At the r²SCAN level, the (311) surface plane of BaTa2O6 in Fm-3m (remark: perhaps lowered by a distortion) shows a surface energy σ of 1.75 J/m2.
At the r²SCAN level, the (310) surface of zircon-type ScPO4 in I41/amd shows a surface energy σ of 0.92 J/m2.